First-principles data

When Cu on Ta's site in amorphous Ta4N5 (mean over sites) is calculated with PBEsol on r2SCAN geometries (remark: not checked against measurements; a learned potential made the glass; some hops differ from the host atom's; only 1 site gave a value; sites were chosen for an easy hop of the host's atom), the E$_b$(solute–V_Ta), neighbouring pair, positive for attraction is -0.96 eV.